Ga₂Au₂Sr (space group P4/nmm, #129), neutral gold vacancy defect (4-fold site), relative to the pure elements, supercell of 30 atoms by DFT (r2SCAN) -> formation energy 1.13 eV
B2 RhMn, neutral manganese vacancy defect, 32-atom cell, Mn-rich growth conditions by DFT (LDA) (remark: doubtful: it includes the strain energy of another functional's geometry) -> formation energy 1.59 eV
CoPt2Ni2 (space group I4mm), neutral Pt vacancy (next to 4 Co, 4 Ni and 4 Pt), 25-atom cell, from the pure elements by DFT (PBEsol) -> formation energy 2.01 eV
Bi₃Pd₁₂Zr (space group P4/mmm, #123), neutral oxygen interstitial, relative to the pure elements, supercell of 32 atoms by hybrid DFT (HSE06) (remark: doubtful: it includes the strain energy of another functional's geometry) -> formation energy -0.83 eV